Simulation summary

At the HSE06 on r2SCAN geometries level, an O atom (bonded to 3 In and 1 Zn at 2.07 to 2.18 Å) in amorphous InGaZnO$_4$ (defect-free, quenched sample 2) (remark: such values missed their lab check; a learned potential made the glass) shows a quadrupole coupling C_Q of ¹⁷O of 2.30 MHz.